First-principles data

Q: What does PBEsol give for Zr2AuAg (space group I4/mmm)?
A: The volume is 19 Å³ per atom.

Task: estimate the PET-OMat-S (machine-learned potential) result for Hf5MnFe4 (space group P4/mmm).
Answer: volume 15 Å³ per atom

Q: What does MACE-MPA-0 (machine-learned potential) give for Hf6AlInP2 (space group Amm2)?
A: The volume is 20 Å³ per atom.

Q: What does r²SCAN give for AgRa2ReS6 (space group Fm-3m)?
A: The volume is 24 Å³ per atom.